## tetragonal ZrSn2GeO8 (I-4)
r²SCAN results
E_f: -2.22 eV atom⁻¹